Computed values

## NiAs-type AlAs
DFT (PBEsol) results
D(E) averaged from about 0.4 eV below to about 0.4 eV above E$_{F}$: 0.236 states/eV per atom

## Zr$_{2}$CuTe$_{4}$ [Fd-3m]
vdW-DF3-opt2 results
D(E) averaged from about 0.4 eV below to about 0.4 eV above E$_{F}$: 0.486 states/eV per atom

## Hf2Zr2MoC5 [R3m]
PBEsol+DMFT results
largest screened d-shell local moment in the paramagnetic phase: 0.112 μB
max. instantaneous d moment: 1.746 μB

## Hf$_{2}$V$_{3}$Pt [R-3m], Pt-site Zn (Zn$_\text{Pt}$), substitution level 1/4
HSE06 hybrid DFT results
D(E) averaged from about 0.4 eV below to about 0.4 eV above E$_{F}$: 0.606 states/eV per atom

## Ti$_{2}$V$_{10}$CrMo$_{3}$ [Pmmm]
r2SCAN meta-GGA results
crystallographic density D$_{x}$: 7.041 g/cc
mean distance to the closest neighbouring atom: 2.606 Å
lattice parameter a: 6.057 Å
lattice constant b: 6.059 Å
unit-cell parameter c: 6.072 Å
mean Mo–neighbor distance (8 nearest neighbors): 2.639 Å

## ordered Hf$_{0.8}$Zr$_{0.2}$Co [P4/mmm]
HSE06 hybrid DFT results
remark: doubtful: it includes the strain energy of another functional's geometry
formation energy per atom: -0.50 eV atom⁻¹

## NbS$_{3}$-I [P-1], Nb-site Zr (ZrNb) (site 1 of 2), substitution level 1/8
N12 results
remark: doubtful: it includes the strain energy of another functional's geometry
energy of substitution: -1.17 eV

## (0 1 0) Sc$_{5}$ZrN$_{6}$ surface [C2/m], 9.5 Å thick film
HSE06 hybrid DFT results
work function φ: 2.17 eV

## BaIr$_{2}$BP [I4mm], neutral B-on-P antisite (BP), relative to the pure elements, supercell of 25 atoms
HSE06 hybrid DFT results
remark: doubtful: it includes the strain energy of another functional's geometry
formation enthalpy: 1.04 eV

## Nb2CP [P63/mmc], (11-20) surface, 8.2 Å film
DFT (PBEsol) results
work function φ: 4.13 eV

## Al$_{2}$B$_{2}$P$_{3}$As [P3m1]
HSE06 hybrid DFT results
formation energy per atom: -0.23 eV atom⁻¹

## (11-20) Li$_{2}$Ba$_{2}$SbBi surface [P-6m2], 9.8 Å thick film
DFT (PBEsol) results
surface energy σ: 0.66 J m-2